Simulation summary

| Formula | Symmetry | Case | Theory | Lattice strain perpendicular to the (0001) planes [%] |
|---|---|---|---|---|
| TaNb3V2N6 | P3m1 | +0.75% biaxial strain in the (0001) plane | DFT (r2SCAN) | -0.245 |
| ordered W0.5Mo0.5S2 | P-6m2, No. 187 | biaxially strained by +3% in the (0001) plane | PBE+D3(BJ) | -0.953 |
| HfMo3N4 | P-3m1, No. 164 | biaxially strained by -4.5% in the (0001) plane | DFT (r2SCAN) | 2.647 |
| Ni3Fe | R-3m, No. 166 | biaxially strained by -2% in the (0001) plane | DFT (PBEsol) | 1.035 |
| Pb5S3Se2 | R-3m | +3% biaxial strain in the (0001) plane | DFT (PBEsol) | -3.413 |
| ScZnAlO4 | R3m | -1.5% biaxial strain in the (0001) plane | DFT (LDA) | 1.290 |
| Li2BiSbO6 | R3, No. 146 | biaxially strained by -0.8% in the (0001) plane | DFT (PBEsol) | 0.308 |
| Ag2Ga | P-62m | +1% biaxial strain in the (0001) plane | DFT (PBE) | -0.760 |
| ordered TiSe1.5Te0.5 | P3m1, No. 156 | biaxially strained by -1% in the (0001) plane | PBE+D3(BJ) | 0.966 |
| ordered Sn0.125Ge0.25Si0.625 | P3m1, No. 156 | biaxially strained by +0.8% in the (0001) plane | DFT (r2SCAN) | -0.285 |
| ordered Sn0.5Ge0.125Si0.375 | R3m, No. 160 | biaxially strained by +0.5% in the (0001) plane | DFT (PBEsol) | -0.315 |
| La2O2Se | P-3m1, No. 164 | biaxially strained by -3% in the (0001) plane | DFT (PBE) | 2.499 |